Simulation summary

Calculations on Y3Au2Ge4 (C2/m) with PET-OMat-S (machine-learned potential) yield a lowest ω_opt(Γ) (< 0 if imaginary) of 49.56 cm⁻¹.
Calculations on CrAlF6 (R-3) with SevenNet-0 (machine-learned potential) yield a lowest ω_opt(Γ) (< 0 if imaginary) of 105.5 cm⁻¹.
With PET-OMAD-S (machine-learned potential), we obtain for tetragonal AlIn₄P₅ (I-4m2) a lowest ω_opt(Γ) (< 0 if imaginary) of 54.16 cm⁻¹.
With DFT (PBEsol), we obtain for LaPtGeSi (P21/m) (remark: doubtful: it relaxed to a cell whose proportions differ from the given one's by over 8%) a lowest ω_opt(Γ) (< 0 if imaginary) of 65.30 cm⁻¹.